{"formula": "Pt8Ge", "sg": "I4/mmm", "case": "(001) surface, 4.0 Å film", "xc": "r2SCAN", "workfunction [eV]": 5.63}
{"formula": "Ge6SiC(010)", "sg": "Cm", "case": "7.5 Å film", "xc": "optB88-vdW", "ionization potential [eV]": 4.40}
{"formula": "Hg3ZnSe2Te2", "sg": "R3m", "case": "(11-20) surface, 8.8 Å film", "xc": "MACE-MPA-0 (machine-learned potential)", "specific surface energy [J/m2]": 0.05}
{"formula": "Hf2S3Se", "sg": "Pm", "case": "sheet, 4 layers", "xc": "r2SCAN+D3(BJ)", "electron affinity χ [eV]": 5.17}
{"formula": "CrMn2Co", "sg": "P4/mmm", "case": "(110) surface, 6.0 Å film", "xc": "PBEsol", "remark": "doubtful", "electronic density of states near the Fermi level (within about 0.2 eV) [states/eV per atom]": 0.943, "spin polarization near E_F [%]": -0.35, "maximum local spin moment [μB]": 2.808}
{"formula": "platinum niobium sulfide PtNb2S6", "sg": "C2/m", "xc": "rev-vdW-DF2", "formation enthalpy [eV atom⁻¹]": -1.00}
{"formula": "In4Ga4SiP5Sb2", "sg": "Cm", "case": "close pair", "xc": "WC", "remark": "doubtful: it includes the strain energy of another functional's geometry", "pair interaction energy E_int (negative values indicate attraction) [eV]": -0.413}
{"formula": "ZrIr6Al5 intermetallic", "sg": "Cmmm", "xc": "MACE-MPA-0 (machine-learned potential)", "remark": "without LO-TO splitting", "highest Γ-point phonon frequency [cm-1]": 375}
{"formula": "InAlPSb", "sg": "P3m1", "case": "neutral phosphorus antisite on the antimony site, 36-atom cell, from the pure elements", "xc": "HSE06", "remark": "doubtful: it includes the strain energy of another functional's geometry", "defect formation energy [eV]": -0.77}
{"formula": "Y2MnZrS6", "sg": "R3", "case": "neutral S vacancy (site 2 of 2), 30-atom cell, from the pure elements", "xc": "r2SCAN", "defect formation energy [eV]": 4.53}
{"formula": "Ti6PdAu", "sg": "Pm-3", "case": "Pt substituting for Pd, 1 in 4", "xc": "HSE06", "electronic density of states near the Fermi level (within about 0.4 eV) [states/eV per atom]": 0.795}
{"formula": "Sr2Pd4GeBi3", "sg": "P-4m2", "case": "neutral palladium antisite on the bismuth site (4-fold site), 30-atom cell, from the pure elements", "xc": "AM05", "remark": "doubtful: it includes the strain energy of another functional's geometry", "defect formation energy [eV]": 0.78}
{"formula": "IrPdZnSn intermetallic", "sg": "I-4m2", "case": "(100) slab, 8.3 Å film", "xc": "LDA", "remark": "doubtful: it includes the strain energy of another functional's geometry", "specific surface energy [J/m2]": 1.78}
{"formula": "BaAg2InSe4", "sg": "I-42m", "case": "(100) surface, 7.2 Å film", "xc": "HSE06", "remark": "doubtful: it includes the strain energy of another functional's geometry", "specific surface energy [J/m2]": 0.33}
{"formula": "tin silicide Sn2Si3", "sg": "Cm", "case": "neutral interstitial hydrogen atom, 30-atom cell", "xc": "SOGGA", "electronic density of states near the Fermi level (within about 0.4 eV) [states/eV per atom]": 0.148}
{"formula": "tantalum tungsten silicide TaW3Si8", "sg": "C2/m", "xc": "r2SCAN", "electronic density of states near the Fermi level (within about 0.4 eV) [states/eV per atom]": 0.197}